First-principles data

BaPdIn in C2/m | PET-OMat-S (machine-learned potential) | volume per atom: 30.5 Å³ per atom
CoSb2O3Br2 in P-1, triclinic | r2SCAN+rVV10 (remark: not the ground state; doubtful) | CBM effective mass: 4.21 m₀
Mo4C3 in R3m, (11-20) surface, 4.5 Å film | DFT-r2SCAN | WF: 4.17 eV
ordered Sn0.25Ge0.625Si0.125 in Pmm2, orthorhombic, neutral Sn-on-Ge antisite defect (Sn(Ge)) (site 1 of 5), 32-atom supercell, referenced to the pure elements | DFT-PBEsol | E_f: 0.20 eV
(100)-oriented Zr2Mn2CGe2 surface in I4/mmm, tetragonal, 3.8 Å thin film | HSE03 | WF: 3.75 eV
CuTa2O6 in P-1 | PET-OMat-S (machine-learned potential) | incompressibility: 104 GPa
Cd3PbS4 in Cm, monoclinic, Se at the S position (Se(S)) (next to 3 Cd), substitution level 1/16 | DFT-r2SCAN | substitution energy E_sub: 0.21 eV
VIr3 in Pm-3m, As substituting for Ir, 16.7% As | MVS | DOS within ~0.4 eV of E_F: 0.712 states/eV per atom | spin polarization near the Fermi level: 55.79 % | net spin magnetic moment per cell: 2.128 μB | highest spin magnetic moment among all atomic sites: 1.158 μB
AlAuCa in P-62m, hexagonal | DFT-HSE06 (remark: doubtful: it includes the strain energy of another functional's geometry) | ΔH_f: -0.63 eV atom⁻¹
ordered Cu2ZrTe0.5S2.5 in Cm, monoclinic | DFT-r2SCAN | Te–neighbour distance averaged over the 3 closest atoms: 2.614 angstrom | S–neighbour distance averaged over the 3 closest atoms: 2.368 angstrom
Pb6SSe2Te3 in P1, triclinic, Sb at the Te position (Sb(Te)) (site 2 of 3), substitution level 1/6 | mBEEF (remark: doubtful: it includes the strain energy of another functional's geometry) | substitution energy E_sub: 1.33 eV
TaVO4 in P2_1/c, monoclinic | DFT-HSE06 | net magnetization: 0.33 μB per atom
NiPt3Ca2Ge4 in P-4m2, tetragonal | HSEsol | DOS within ~0.4 eV of E_F: 0.373 states/eV per atom
CsCl-type AlFe, Cu at the Al position (Cu(Al)), substitution level 1/16 | DFT-PBEsol (remark: doubtful) | net spin magnetic moment per cell: 10.96 μB
Y3Zn2Si4 in C2/m | r2SCAN+D3(BJ) | ΔH_f: -0.77 eV atom⁻¹
Ga3IrZrHf in R3m, rhombohedral | DFT-r2SCAN | volume per atom: 16.6 Å³ per atom